DFT results

Task: estimate the r2SCAN+rVV10 result for Ni₂SSe in P-6m2.
Answer: theoretical energy gap 0.40 eV

Task: estimate the r2SCAN+U result for LiMo2O4 in Cc.
Answer: maximum local magnetic moment 1.68 Bohr magnetons, μ_0M 0.00 T and energy of the lowest non-ferromagnetic order relative to the ferromagnetic state -104 meV per magnetic atom

Q: What does r2SCAN+rVV10 give for Bi2Te3 in C2/m?
A: The formation energy per atom is -0.20 eV per atom.
As measured, Bi2Te3 (R-3m) has a formation enthalpy of -77.4 kJ/mol (298 K).

Q: What does r²SCAN give for Gd₂O₉W₂ in P2₁/c?
A: The G is 59 GPa and the Young's modulus E is 153 GPa.

Q: What does PBE0 give for NiO₄Te in Pnc2?
A: The theoretical minimum direct band gap is 3.51 eV and the calculated density is 6.44 g/cc.

Task: estimate the r²SCAN result for AlRh₃Sc in C2/m.
Answer: magnetic moment 0.00 Bohr magnetons per atom

Task: estimate the r²SCAN result for the (111) surface of Mn2Be in I4/mcm.
Answer: work function φ 4.12 eV

Q: What does r2SCAN+rVV10 give for ClO₃ScSr₂ in P4/nmm?
A: The magnetic moment is 0.00 Bohr magnetons per atom.

Q: What does r²SCAN give for the (130) Ca₅P₃ surface in C2/m?
A: The surface formation energy is 0.84 J m⁻².

Q: What does r²SCAN give for Ba₃P₄Ru₂ in C2/c?
A: The formation energy per atom is -1.13 eV per atom.

Task: estimate the r2SCAN+rVV10 result for CuMgGe3N5 in P21.
Answer: formation energy per atom -0.36 eV per atom

Q: What does r²SCAN give for GeLi₄S₄ in Pnma?
A: The calculated density is 2.26 g/cc, the energy relative to competing phases is -22 meV/atom and the atomization energy per atom is 3.66 eV per atom.
As measured, it has a density of 2.255 g/cm³ (orthorhombic, X-ray density).

Q: What does r2SCAN+rVV10 give for CuAu5Se3 in P4/nmm?
A: The formation energy per atom is 0.05 eV per atom.

Q: What does r2SCAN+DMFT at 600 K with a fixed double counting, paramagnetic give for Fe₇Ti₆Zn₅ in P-3m1?
A: The paramagnetic DMFT band gap is 0.0 eV, the maximum DMFT instantaneous local moment √⟨m_z²⟩ is 1.94 Bohr magnetons and the maximum persistent local moment μ_loc (one Cartesian component, paramagnetic DMFT) is 0.76 Bohr magnetons.

Q: What does r2SCAN+rVV10 give for GaInSe in P3m1?
A: The formation energy per atom is -0.31 eV per atom.

Q: What does r²SCAN give for AgHfIn in F-43m?
A: The theoretical energy gap is 0.00 eV.